DFT results

compound & symmetry & case & functional & remark & isotropic hyperfine constant a of ⁵⁵Mn [MHz] & ⁵⁵Mn dipolar HFC constant (A∥ − A_iso)/2 [MHz] \\
\hline
wurtzite GaN & P63mc & Mn on Ga's site next to interstitial H, charge 0, spin 5/2, about C3v symmetry, nucleus: Mn with 1 H at 1.90 Å and 4 N at 2.00 to 2.46 Å, part of the defect and with the most spin & DD-PBE0 on HSE06 geometries & transition-metal guests' couplings missed their lab check; the orbital term is left out, and may be large & -14.6 & -4.96 \\